{"formula": "low-density amorphous InGaZnO4 (4.75 g/cm³)", "case": "In atom (with a share of the trapped electrons; neighbours O at 2.14, 2.14, 2.20 and 2.31 Å; nearest metal Ga at 2.78 Å; 1.9 Å from the defect) at an O vacancy (charge 0; the missing O was bonded to 1 In, 1 Ga and 1 Zn; nearest metals Ga at 1.5 Å, In at 1.9 Å, Zn at 2.2 Å, Ga at 3.3 Å and Ga at 3.4 Å)", "xc": "LAK on r²SCAN geometries", "remark": "such values missed their lab check, which had only other elements; a learned potential made the glass; the sign means little, as η is near 1", "nuclear quadrupole interaction constant C_Q(¹¹⁵In) [MHz]": 216, "η (EFG)": 0.91}